DFT results

| Crystal | Symmetry | Theory | Result |
|---|---|---|---|
| In3Ga2AlP2As4 | P1 | HSE06 | mean separation ⟨d⟩ between indium and its 4 closest neighbors 2.600 Å |
| In2B2PAs3 | Cm | r2SCAN | mean separation ⟨d⟩ between indium and its 4 closest neighbors 2.551 Å |
| ordered LiInS$_{1.5}$Se$_{0.5}$ | No. 5 | r2SCAN | mean separation ⟨d⟩ between indium and its 4 closest neighbors 2.506 Å |
| Ga1 In1 S1 Se2 | No. 9 | r2SCAN | mean separation ⟨d⟩ between indium and its 4 closest neighbors 2.588 Å; mean separation ⟨d⟩ between gallium and its 4 closest neighbors 2.396 Å |
| As5 In6 Sb1 | No. 8 | r2SCAN | mean separation ⟨d⟩ between indium and its 4 closest neighbors 2.733 Å |
| ordered In$_{0.25}$Ga$_{0.25}$Al$_{0.5}$P$_{0.75}$As$_{0.25}$ | No. 8 | r2SCAN | mean separation ⟨d⟩ between indium and its 4 closest neighbors 2.559 Å; mean separation ⟨d⟩ between gallium and its 4 closest neighbors 2.385 Å |
| In2GaAl3As4Sb2 | Cm | r2SCAN | mean separation ⟨d⟩ between indium and its 4 closest neighbors 2.675 Å; mean separation ⟨d⟩ between gallium and its 4 closest neighbors 2.542 Å |